Simulation summary

1. Na2BiIO6 (Fm-3m, #225): DFT (LDA) electron effective mass m* 0.23 m_e
2. Hf2PdTe3Se3 (R3, #146): r2SCAN+rVV10 (remark: without LO-TO splitting) ω_max(Γ) 213 1/cm
3. Al2AsSb (R3m, #160): DFT (r2SCAN) direction-averaged hole mass m_h (harmonic mean) 0.226 m_e, polycrystalline shear modulus in the Voigt-Reuss-Hill approximation 37.44 GPa, Young's modulus (Voigt–Reuss–Hill average) 93.93 GPa, elastic constant C11 119.0 GPa, elastic constant C12 37.89 GPa
4. AgNiTe2 (R-3m): TM (remark: doubtful: it includes the strain energy of another functional's geometry) ΔE_f -0.08 eV/atom
5. Ta2NbGeSi5 (C2): hybrid DFT (HSE06) (remark: doubtful: it includes the strain energy of another functional's geometry) ΔE_f -0.52 eV/atom
6. K3NaN4F2 (Cm): DFT-PBEsol bulk modulus B 28 GPa
7. Mg2PtZn intermetallic (P4/mmm, #123): DFT (r2SCAN) ρλ product along [001] 9.775 10⁻¹⁶ Ω m²
8. CaNi2Ga intermetallic (R-3m, #166): DFT (r2SCAN) ρ_0λ within the basal plane 7.083 10⁻¹⁶ Ω m², ρλ product along [001] 35.04 10⁻¹⁶ Ω m²